Calculated properties

At the DFT-HSE06 level, a (100)-oriented surface of BrO4Rb in Pnma (14.1 Å thick layer) shows a mean distance to the nearest neighbour of 1.836 Å, a distance between the film's outermost nuclei of 13.49 Å and a shortest distance between two atoms of 1.603 Å.